CaNi3Al2 [P6/mmm, #191]; DFT-r2SCAN; ρ_calc: 5.01 g cm⁻³; signed distance to the hull of all other phases (positive above): 11 meV/atom; crystal binding energy relative to isolated atoms: 4.35 eV/atom; DOS at E_F: 0.41 per eV per atom